[r²SCAN] magnesium sulphate (MgSO₄) (Cmcm), (112) surface: E_surf = 0.49 J/m²
[r²SCAN] MgCdZn2Te4 (I-42m): r2SCAN-calculated ε_inf = 6.91